{"compound": "BaAsF5", "space_group": "P-1", "method": "r²SCAN", "absolute value of the nuclear quadrupole coupling constant of arsenic [MHz]": 175, "highest ν_NQR(As) [MHz]": 88.0}
{"compound": "BaAg2TiO4", "space_group": "I222", "method": "r²SCAN", "absolute value of the nuclear quadrupole coupling constant of oxygen [MHz]": 2.56, "highest ν_NQR(O) [MHz]": 0.758}
{"compound": "NaBiMgCl6", "space_group": "P-31c", "method": "r2SCAN+rVV10", "absolute value of the nuclear quadrupole coupling constant of bismuth [MHz]": 46.5, "highest ν_NQR(Bi) [MHz]": 7.75, "principal EFG component Vzz at the Mg site [×10²¹ V/m²]": 0.00, "principal EFG component Vzz at the Cl site [×10²¹ V/m²]": -8.41, "quadrupole asymmetry parameter for chlorine": 0.81, "absolute value of the nuclear quadrupole coupling constant of chlorine [MHz]": 16.6}
{"compound": "Sc2Cu2Ag", "space_group": "P4/mbm", "method": "r²SCAN", "absolute value of the nuclear quadrupole coupling constant of copper [MHz]": 24.7, "highest ν_NQR(Cu) [MHz]": 12.5, "principal EFG component Vzz at the Ag site [×10²¹ V/m²]": 13.7, "quadrupole asymmetry parameter for silver": 0.00}
{"compound": "LaScNpO6", "space_group": "P-31c", "method": "r2SCAN+U", "absolute value of the nuclear quadrupole coupling constant of scandium [MHz]": 9.98, "highest ν_NQR(Sc) [MHz]": 2.14, "principal EFG component Vzz at the O site [×10²¹ V/m²]": 2.31, "quadrupole asymmetry parameter for oxygen": 0.54, "absolute value of the nuclear quadrupole coupling constant of oxygen [MHz]": 1.43, "highest ν_NQR(O) [MHz]": 0.408}
{"compound": "Ti2CoIr2PdAl2", "space_group": "P-4m2", "method": "r²SCAN", "absolute value of the nuclear quadrupole coupling constant of cobalt [MHz]": 3.15, "highest ν_NQR(Co) [MHz]": 0.674, "principal EFG component Vzz at the Al site [×10²¹ V/m²]": -0.09, "quadrupole asymmetry parameter for aluminum": 0.25, "absolute value of the nuclear quadrupole coupling constant of aluminum [MHz]": 0.326, "highest ν_NQR(Al) [MHz]": 0.097}
{"compound": "LiBaLaTeO6", "space_group": "F-43m", "method": "r²SCAN", "absolute value of the nuclear quadrupole coupling constant of oxygen [MHz]": 5.28, "highest ν_NQR(O) [MHz]": 1.49}
{"compound": "CaLa4Co", "space_group": "P21/m", "method": "r²SCAN", "absolute value of the nuclear quadrupole coupling constant of cobalt [MHz]": 44.4, "highest ν_NQR(Co) [MHz]": 9.51}
{"compound": "CsKBe2Cl6", "space_group": "C2/c", "method": "r2SCAN+rVV10", "absolute value of the nuclear quadrupole coupling constant of potassium [MHz]": 0.705, "highest ν_NQR(K) [MHz]": 0.363, "principal EFG component Vzz at the Be site [×10²¹ V/m²]": 0.98, "quadrupole asymmetry parameter for beryllium": 0.04, "absolute value of the nuclear quadrupole coupling constant of beryllium [MHz]": 1.26, "highest ν_NQR(Be) [MHz]": 0.628}
{"compound": "BaSrCu2Ge2", "space_group": "P-3m1", "method": "r²SCAN", "absolute value of the nuclear quadrupole coupling constant of strontium [MHz]": 25.5, "highest ν_NQR(Sr) [MHz]": 4.26, "principal EFG component Vzz at the Cu site [×10²¹ V/m²]": 3.69, "quadrupole asymmetry parameter for copper": 0.00, "absolute value of the nuclear quadrupole coupling constant of copper [MHz]": 19.6, "highest ν_NQR(Cu) [MHz]": 9.81}
{"compound": "LaCu2", "space_group": "I41/amd", "method": "r²SCAN", "absolute value of the nuclear quadrupole coupling constant of copper [MHz]": 28.5, "highest ν_NQR(Cu) [MHz]": 15.8}
{"compound": "Hf2ZrSn", "space_group": "P4/mmm", "method": "r²SCAN", "absolute value of the nuclear quadrupole coupling constant of zirconium [MHz]": 34.7, "highest ν_NQR(Zr) [MHz]": 10.4, "principal EFG component Vzz at the Sn site [×10²¹ V/m²]": 1.46, "quadrupole asymmetry parameter for tin": 0.00}
{"compound": "BaAu2Zn", "space_group": "R-3m", "method": "r²SCAN", "absolute value of the nuclear quadrupole coupling constant of zinc [MHz]": 20.8, "highest ν_NQR(Zn) [MHz]": 6.23}
{"compound": "MgZn4Ga2", "space_group": "P-1", "method": "r²SCAN", "absolute value of the nuclear quadrupole coupling constant of gallium [MHz]": 29.5, "highest ν_NQR(Ga) [MHz]": 15.0}
{"compound": "LaYCuZn", "space_group": "P4mm", "method": "r²SCAN", "absolute value of the nuclear quadrupole coupling constant of zinc [MHz]": 2.89, "highest ν_NQR(Zn) [MHz]": 0.868}
{"compound": "Rb2LiAg3F12", "space_group": "R-3", "method": "r²SCAN", "absolute value of the nuclear quadrupole coupling constant of lithium [MHz]": 0.024, "highest ν_NQR(Li) [MHz]": 0.012, "principal EFG component Vzz at the Ag site [×10²¹ V/m²]": -21.3, "quadrupole asymmetry parameter for silver": 0.07}
{"compound": "NiSbTe", "space_group": "Pmn21", "method": "r²SCAN", "absolute value of the nuclear quadrupole coupling constant of antimony [MHz]": 323, "highest ν_NQR(Sb) [MHz]": 96.8, "principal EFG component Vzz at the Te site [×10²¹ V/m²]": -16.9, "quadrupole asymmetry parameter for tellurium": 0.76}
{"compound": "C16H16Cl2GaNO3", "space_group": "P-1", "method": "r2SCAN+rVV10", "absolute value of the nuclear quadrupole coupling constant of gallium [MHz]": 58.8, "highest ν_NQR(Ga) [MHz]": 29.4}
{"compound": "LaNi3Ga4", "space_group": "P4/mmm", "method": "r²SCAN", "absolute value of the nuclear quadrupole coupling constant of gallium [MHz]": 14.7, "highest ν_NQR(Ga) [MHz]": 7.92}
{"compound": "Rb2UI2Br4", "space_group": "C2/m", "method": "r2SCAN+U", "absolute value of the nuclear quadrupole coupling constant of iodine [MHz]": 173, "highest ν_NQR(I) [MHz]": 51.4, "principal EFG component Vzz at the Br site [×10²¹ V/m²]": 6.51, "quadrupole asymmetry parameter for bromine": 0.08, "absolute value of the nuclear quadrupole coupling constant of bromine [MHz]": 48.6, "highest ν_NQR(Br) [MHz]": 24.3}
{"compound": "CoGa2S4", "space_group": "I-42m", "method": "r²SCAN", "absolute value of the nuclear quadrupole coupling constant of gallium [MHz]": 1.58, "highest ν_NQR(Ga) [MHz]": 0.790, "principal EFG component Vzz at the S site [×10²¹ V/m²]": -10.1, "quadrupole asymmetry parameter for sulfur": 0.56, "absolute value of the nuclear quadrupole coupling constant of sulfur [MHz]": 17.0, "highest ν_NQR(S) [MHz]": 8.94}
{"compound": "SrErCuTe3", "space_group": "Cmcm", "method": "r2SCAN+rVV10", "absolute value of the nuclear quadrupole coupling constant of copper [MHz]": 3.83, "highest ν_NQR(Cu) [MHz]": 2.01}
{"compound": "CaLaAl3O7", "space_group": "P21", "method": "r²SCAN", "absolute value of the nuclear quadrupole coupling constant of lanthanum [MHz]": 86.3, "highest ν_NQR(La) [MHz]": 18.3}
{"compound": "SrInAl", "space_group": "Pnma", "method": "r²SCAN", "absolute value of the nuclear quadrupole coupling constant of indium [MHz]": 41.7, "highest ν_NQR(In) [MHz]": 6.47, "principal EFG component Vzz at the Al site [×10²¹ V/m²]": -0.58, "quadrupole asymmetry parameter for aluminum": 0.94, "absolute value of the nuclear quadrupole coupling constant of aluminum [MHz]": 2.04, "highest ν_NQR(Al) [MHz]": 0.546}